compound & theory & remark & d_min(adatom–Mo) at the lowest-energy adsorption site [Å] & adatom z coordinate at its ground-state site, with the clean surface's topmost atom at z = 0 [Å] & Bader charge at the lowest-energy site [e] & abs(μ_spin) on the adatom (Hirshfeld, lowest site) [μB] \\
\hline
a single Ru adatom on Mo(110) with Ta in a quarter of its top layer & r²SCAN+rVV10 & the added element's arrangement is assumed & 2.38 & 1.72 & -0.69 & 0.00 \\